formula & symmetry & system & experiment & functional & remark & result \\
\hline
NbCaNO$_2$ & I4cm & constrained to the SrNbNO$_2$ lattice & - & HISS & - & highest Γ-point phonon frequency of the simulation cell 990.1 cm^-1 \\
InGa$_3$AlSb$_5$ (indium gallium aluminum antimonide) & R3m & - & - & r²SCAN & - & minimum optical phonon frequency ω$_{min}$ at the Γ point (imaginary modes negative) 30.80 cm^-1; average κ$_L$ at room temperature 15.79 W/m·K; κ$_{lat}$ ⊥ c at room temperature 18.27 W/m·K; direction-averaged lattice contribution to the thermal conductivity at room temperature with every element isotopically pure 16.02 W/m·K \\
AlBiPAs & R3m & - & - & GGA-PBEsol & - & ΔH$_f$ -0.03 eV/atom \\
CuNa$_2$PS$_4$ & I$\bar{4}$ & - & - & HSE & doubtful & CBM effective mass 0.32 m_0 \\
Be$_4$PbSSe$_4$ & I$\bar{4}$m2 & - & - & PET-MAD-S 1.6 (machine-learned potential) & without LO-TO splitting & top zone-centre optical mode 582 cm^-1 \\
In$_2$B$_5$N$_4$As$_3$ & Cm & - & - & r²SCAN & - & minimum optical phonon frequency ω$_{min}$ at the Γ point (imaginary modes negative) 31.26 cm^-1 \\
rhombohedral GaLaO$_3$ & - & ε_[0001] = -2%, uniaxial & unstrained GaLaO3 (orthorhombic perovskite, Pnma): band gap 4.4 eV & GGA-PBEsol & - & calculated band gap 3.72 eV \\
Sc$_2$InP (scandium indium phosphide) & C2/m & - & - & LDA & - & density of electronic states g(E) within roughly 0.4 eV on either side of the Fermi level 0.559 states/eV per atom \\
CrW$_2$Si$_2$C$_5$ & P3m1 & - & - & HSE12 & doubtful & volume per atom 11.5 Å³ per atom \\
Mg$_2$Pd$_3$In intermetallic & R$\bar{3}$m & - & - & GGA-PBEsol & - & minimum optical phonon frequency ω$_{min}$ at the Γ point (imaginary modes negative) -35.63 cm^-1 \\
ordered Hg$_{0.2}$Zn$_{0.8}$S & I$\bar{4}$ & (001)-plane biaxial strain: +0.8% & - & GGA-PBEsol & - & minimum optical phonon frequency ω$_{min}$ at the Γ point (imaginary modes negative) 56.54 cm^-1; average ε$_∞$ 6.781; static refractive index n(0) averaged over directions 2.604 \\
GaInBAs$_3$ & Cm & - & - & r2SCAN+rVV10 & doubtful: it includes the strain energy of another functional's geometry & ΔH$_f$ -0.15 eV/atom \\